P at the Mg position (P_Mg) in ordered Mg0.75Cd0.25Te [P-43m] (chemically ordered alloy) was studied in HSE06, where its emission width at 300 K (hole capture at charge 0) equals 0.50 eV.

Within HSE06, Ir at the La position (Ir_La) in A-type La2O3 is found to have an emission width at 300 K (hole capture at charge -1) of 0.66 eV.

Within HSE06, Ag at the Si position (Ag_Si) in HfSiO4 [I41/amd] is found to have an emission width at 300 K (electron capture at charge -1) of 0.67 eV.

Within DD-RSH-CAM, Sr at the Ga position (Sr_Ga) in ordered Ga0.125Al0.875N [Cm] (chemically ordered alloy) (remark: a lower state may be missing; this method missed its lab check on levels) is found to have an emission width at 300 K (electron capture at charge 0) of 0.63 eV.